We ran DFT (PBE) on CuAu-ordered InGaP2 (on the lattice of InAlP2) and found that its hole mass (harmonic mean over directions) is 0.150 m_e.